When a free-standing (001) film of 2 cation layers cut from polar orthorhombic (Pca21) HfO2 (polar axis c, with 1 × (OH⁻ added on the positive face and H⁺ added on the negative face) per 26 Å² cell) is calculated with PBEsol on r2SCAN+rVV10 geometries (remark: not checked against measurements; it may have no barrier to the lower form; only metastable), the surface energy (mean of both faces, relative to the crystal and free H2O at 0 K) is 1.15 J/m² and the formation energy relative to monoclinic P21/c bulk and gas-phase H2O at 0 K is 1000.1 meV per cation. We ran PBEsol on r2SCAN+rVV10 geometries on a free-standing (101) film of 8 cation layers cut from tetragonal (P42/nmc) Hf0.5Zr0.5O2 (indexed on a 3.6 × 3.6 × 5.2 Å cell, Hf and Zr in alternate planes, with 4 × (O replaced by 2 F) on each face per 45 Å² cell) (remark: not checked against measurements; it may have no barrier to the lower form; only metastable) and found that its surface energy (mean of both faces, relative to the crystal and free HF and H2O at 0 K) is -0.84 J/m², its ΔE vs. bulk m-phase (P21/c) and free HF and H2O at 0 K is -40.4 meV per cation, its reaction energy ΔE_r of the pristine film with HF, releasing H2O, per O replaced by 2 F (negative if favourable) is -1.444 eV and its absolute difference in E_vac between the top and bottom surfaces is 0.10 eV.